Simulation summary

compound, space group, case, experiment, functional, surface energy γ [J/m²]
Cu, Fm-3m, "(001) surface, 14.3 Å film", Cu (Fm-3m): mean surface energy 1.7 J/m² (solid-vapor), r2SCAN+rVV10, 2.06
LiMgN, Pnma, "(001) surface, 10.0 Å film", -, MACE-MPA-0+D3(BJ) (machine-learned potential), 2.22